First-principles data

We ran r2SCAN + transition-state theory with r2SCAN vibrations on Al6Re (Cmcm) (off-stoichiometric, +0.2 at.% Al) (remark: this method missed its lab check on diffusion in compounds; a lower path may exist; may depend on the cell's size) and found that its activation energy for net-transport (non-tracer) diffusion of Re along the c axis at 300 °C is 3.93 eV, its lg D of Re parallel to c at 100 °C, mass-transport diffusivity rather than tracer diffusivity, D in cm² s⁻¹ is -55.7, its lg D of Re parallel to c at 300 °C, mass-transport diffusivity rather than tracer diffusivity, D in cm² s⁻¹ is -37.1, its lg D of Re parallel to c at 400 °C, mass-transport diffusivity rather than tracer diffusivity, D in cm² s⁻¹ is -32.0, its Arrhenius pre-exponential term for net Re transport diffusivity along [001], not tracer diffusivity is 0.003 cm²/s and its activation volume ΔV* of the net-transport diffusion coefficient of Re along c (not the tracer coefficient) is 1.06 atomic volumes.